First-principles data

crystal, symmetry, theory, result
BaPd6In12, R-3m, r2SCAN, R(450 nm) 66 %; R(550 nm) 70 %; R(633 nm) 68 %; R(650 nm) 68 %
Cu1 Ge1 Ni4, "C2/m, monoclinic", r2SCAN, absolute value of eQV_zz/h at the germanium nucleus 16.6 MHz; highest pure quadrupole resonance frequency of germanium 2.77 MHz
Cu1 Sb1 Se3 Tl1, "P21/m, monoclinic", r²SCAN+rVV10, formation energy per atom -0.29 eV per atom
BaAlSbSe4, P21/m, r²SCAN+rVV10, effective electron mass in the b direction 0.44 m₀; electron effective mass m_e* at 13° to [101] 1.1 m₀; electron effective mass m_e* at 2° to [10−1] 3.5 m₀
V3WIr4, Cmmm, r2SCAN, spontaneous magnetization 0.073 T; spin polarization of the density of states at the Fermi level 14 %
Cl4 Li6 O1, "R-3c, rhombohedral", r2SCAN, electron band mass 0.51 m₀
CoMnCr4S8, F-43m, r2SCAN, average Co Bader charge 0.95 e; average Mn Bader charge 1.26 e; average Cr Bader charge 1.42 e; average S Bader charge -0.98 e
Br1 F1 Gd1 H1, "R-3m, rhombohedral", r²SCAN+rVV10, EFG V_zz (F) 1.47 ×10²¹ V/m²; quadrupole asymmetry parameter for fluorine 0.00
GdRhSi, Pnma, r2SCAN, volume per atom 18.2 Å3/atom
Ce3 Li1 S7 Si1, "P63, hexagonal", r2SCAN, computed minimum vertical gap between the valence and conduction bands 0.85 eV
Co1 Ga1 O4 Tl1, "Imma, orthorhombic", r²SCAN+U, EFG V_zz (Ga) 1.59 ×10²¹ V/m²; quadrupole asymmetry parameter for gallium 0.70; absolute value of eQV_zz/h at the gallium nucleus 6.57 MHz; highest pure quadrupole resonance frequency of gallium 3.54 MHz
Au1 Sr2, "Pnnm, orthorhombic", r2SCAN, single-crystal elastic constant C44 11.9 GPa; single-crystal elastic constant C55 8.9 GPa; single-crystal elastic constant C66 17.5 GPa